Simulation summary

Task: estimate the GGA-PBE result for neutral antisite copper on the rhodium sublattice (Cu_Rh) (site 2 of 2) in CuRh₂N₂Cl₂ in R3m (28-atom simulation cell).
Answer: density of states within about 0.4 eV of the Fermi level 0.499 states/eV per atom

Task: estimate the GGA-PBEsol result for a neutral nitrogen vacancy (V_N) (next to 5 Ti and 1 Zr) in ZrTi₅N₆ in C2/m (36-atom host supercell, chemical potentials taken from the elemental phases).
Answer: formation energy 2.8 eV

Q: What does HSE06@PBE give for an ordered Mg₀.₅Zn₀.₅O(112̄0) slab in P3m1 (film 6.5 angstroms in thickness)?
A: The ionization energy is 7.2 eV.

Q: What does MACE-MPA-0+D3(BJ) (machine-learned potential) give for an iron-on-gallium substitution (Fe_Ga) (site 1 of 3) in ordered Ga₀.₆Al₀.₄As in Cm (on 1 of 9 sublattice sites)?
A: The substitution energy is 1.5 eV.

Q: What does r²SCAN give for an In₂BSb₃(100) slab in Imm2 (film 4.2 angstroms in thickness)?
A: The electron affinity is 3.8 eV.

Task: estimate the HSE result for a film, in (010) orientation, of AlBN₂ (around 10 Å in thickness, indices relative to the ordered structure's axes).
Answer: calculated smallest direct gap 3.292 eV

Task: estimate the GGA-PBEsol result for the (100) surface of ScVGe2 in Pmn21 (5.6 Å film).
Answer: work function 3.8 eV

Task: estimate the PBE0@PBE result for ordered Mg₂Sn₀.₅Ge₀.₅O₂Se₂ in Cm.
Answer: calculated band gap 2.1 eV